Calculated properties

[DFT-HSE06] A-lanthanum oxide, chromium at the lanthanum position, net spin 1 μB at charge +2 and 2 μB at charge +1 (remark: the carrier changes its orbital on the way; the host also self-traps holes; such barriers missed their lab check, and real ones can be far lower): Marcus-theory energy barrier to hole capture, initial charge +1 = 0.00 eV
[PBEsol ΔSCF on HSE06 geometries] pseudomorphic Al0.25Ga0.75N/GaN(0001), Ga atom (bonded to 4 N at 1.91 to 1.95 Å; 3.8 Å from the defect's centre; 1.0 Å into the GaN from the interface at the Ga face (0001) of GaN) at interstitial H (charge -1; 2.3 Å into the Al0.25Ga0.75N from the interface at the Ga face (0001) of GaN) in a stack (remark: atoms' shifts narrowly missed their lab check; one small model of the interface; the alloy is an ordered stand-in): defect-induced shift in the Ga 2p binding energy of the same atom = -0.40 eV, Ga 2p core-level shift in the initial-state approximation, with respect to the same atom in the absence of the defect = -0.39 eV, Ga 2p chemical shift due to final-state effects, relative to the same atom in the defect-free system = -0.01 eV
[DD-PBE0 on HSE06 geometries] polar orthorhombic hafnium oxide [Pca2_1], fluorine–titanium defect pair (F_O–Ti_Hf), charge 0, spin 1/2, on the O site with 3 Hf at a mean 2.10 Å, about C1 symmetry (remark: the electron may be partly the host's own): net spin magnetization summed over all F sites = 0.01 electrons, net spin magnetization summed over all Hf sites = 0.01 electrons, net spin magnetization summed over all O sites = 0.06 electrons, net spin magnetization summed over all Ti sites = 0.91 electrons
[DFT-r2SCAN] Ni2Al3 [P-3m1], sodium at the nickel position: QTAIM atomic charge q(Na) = 0.68 e, magnetic moment on the Na atom = 0 μB, trace of the relaxation volume tensor = 14.1 Å³, minimum Na-Al distance = 2.52 angstrom, minimum Na-Ni distance = 2.80 angstrom
[r2SCAN+rVV10] Zr(NMe2)4 adsorbed on Si(100)-(2×1), with one NH2 and one H on each dimer, and every NH2 on the same side of the row, coverage 0.85 per nm², intact (remark: not checked against measurements): adsorption energy, negative when adsorption is favourable = -0.96 eV
[r2SCAN+rVV10] β-Si3N4(0001) with respective NH2 and NH surface densities of 6.0 and 6.0 nm⁻², reaction N-SiH2(NH2)* + NH3 → N-SiH(NH2)2* + H2 (co-reactant's ligand exchange; following N-H* + SiH2(NEt2)2 → N-SiH2(NEt2)* + HNEt2 and then N-SiH2(NEt2)* + NH3 → N-SiH2(NH2)* + HNEt2; the grafted Si is bonded to one NH of the surface), 1.50 nm² cell: slab HOMO energy vs. vacuum before reaction = -4.29 eV, lowest unoccupied energy level of the starting slab with respect to vacuum = -0.54 eV, highest occupied level of the slab relative to the vacuum level after the reaction and removal of any gaseous product = -4.40 eV, slab ε_LUMO referenced to the vacuum level (after the step, any evolved gas removed) = -0.60 eV
[HSE06 on r2SCAN+rVV10 geometries] layered hexagonal AlN co-doped with 16.7 cat% Mg and 16.7 cat% Zr, held flat, clamped to the wurtzite phase's (0001) plane at +1% biaxial strain, one quasi-random Al32Mg8Zr8N48 cell (remark: not checked against measurements): anion-aligned VBM shift from the wurtzite film = 0.76 eV, energy of the lowest unoccupied state measured from the wurtzite film's, with the anions as the common reference = -0.63 eV
[DFT-r2SCAN] beta-gallium oxide [C2/m], fluorine–zinc defect pair (F_O–Zn_Ga), charge 0, on the O site with 3 Ga at 1.84 to 1.94 Å and the Ga site with 4 O at 1.84 to 1.87 Å, atom: Zn with 3 O at 1.87 to 1.90 Å and 1 F at 2.09 Å, part of the defect: ground-state Bader charge of Zn = 1.32 e
[transition-state theory with Eckart tunneling on r2SCAN-D4//ωB97X-D3(BJ)] the gas-phase addition CrO2Cl2 + NH3 → Cr(NH2O)(OH)Cl2 (remark: not checked against measurements; spin-contaminated; part of the path wasn't followed, so the barrier may be higher; one step's saddle wasn't found in DFT; needs a change of spin, so may be far slower; may be far slower at low pressure): log10 k (k in cm³ molecule⁻¹ s⁻¹, 100 °C, singlet path, high-pressure limit) = -26.8, log10 k (k in cm³ molecule⁻¹ s⁻¹, 200 °C, singlet path, high-pressure limit) = -23.9, log10 k (k in cm³ molecule⁻¹ s⁻¹, 300 °C, singlet path, high-pressure limit) = -22.0, log10 k (k in cm³ molecule⁻¹ s⁻¹, 400 °C, singlet path, high-pressure limit) = -20.5
[LC-ωPBE-D3(BJ)/SMD//B3LYP-D4] aqueous cleavage of the Si-O bond of Si(OH)2-O in the ring Si(OH)2O(Si(OH)2O)3 (a cluster model of SiO2) by water (helped by H3PO4), 3 further explicit waters, etchant at 1 mol/L, associative path (remark: this method missed its lab check): G(product complex) − G(separated reactants) at 25 °C = 13.7 kJ/mol
[DFT-PBEsol] orthorhombic antipolar ZrO2 (space group No. 61, Pbca) containing barium on 6.25% of its cation sites and charge-balancing oxygen vacancies on 3.12% of its O sites, clamped to the polar phase's (111) plane at -2% biaxial strain, in its own lowest orientation, one quasi-random Zr30Ba2O62 cell (remark: not checked against measurements): ΔE relative to the polar Pca2_1 film = -30.5 meV per formula unit
[rev-vdW-DF2 on r2SCAN+rVV10 geometries] glassy As2Se3, one Ar atom, at one cell's lowest site, centred 2.83 Å from the nearest atom of the undisturbed glass, closest contact Ar to Se 3.26 Å (remark: not checked against measurements; a learned potential made the glass): insertion energy (from the gas phase, negative when bound) = 0.01 eV
[transition-state theory on HSE06-D3(BJ)//r2SCAN+rVV10] otherwise clean GaAs(110), reaction H* + H* → H2(g) (recombinative desorption) at two bonded surface atoms (Ga-H and N-H), 1.35 nm² cell (remark: r2SCAN+rVV10 missed its lab check on barriers): log₁₀ of the first-order rate constant for barrier crossing at 400 °C, in s⁻¹ = -1.1, log₁₀ of the first-order rate constant for barrier crossing at 550 °C, in s⁻¹ = 1.5, log₁₀ of the first-order rate constant for barrier crossing at 700 °C, in s⁻¹ = 3.4
[r2SCAN with HSE06 band edges] rhombohedral perovskite lanthanum aluminate, bismuth at the lanthanum position (remark: spin-orbit coupling matters here, and is left out; r2SCAN misplaces the host's 4f levels; a charge may not be stable; a less sure level; the host's gap may be too narrow): (1−/2−) thermodynamic transition level above the valence band edge = 5.16 eV, (1−/2−) thermodynamic transition level below the conduction band edge = 0.16 eV
[r2SCAN+rVV10//rev-vdW-DF2] reaction Sc(Me-amd)Cp2(g) + 3/2 SiH3N(CH3)2(g) → ScSi(s) + 27/4 C2H4(g) + 7/2 HCN(g) + 1/2 SiH4(g), Me-amd: N,N'-dimethylacetamidinate (remark: this method missed its lab check, putting depositions too far uphill): reaction energy (electronic) = 11.17 eV, free energy change of the reaction at 200 °C, 1 bar of each gas = 4.44 eV, free energy change of the reaction at 300 °C, 1 bar of each gas = 3.15 eV, free energy change of the reaction at 400 °C, 1 bar of each gas = 1.89 eV
[DFT-HSE06] diamond (carbon), substitutional chlorine, net spin 2 μB at charge -1 and 1 μB at charge -2 (remark: such energies were too low in their lab check): vertical photoionisation energy for electron release from charge state -2 = 0.24 eV, vertical emission energy for radiative capture of a hole by the defect in charge state -2 = 5.05 eV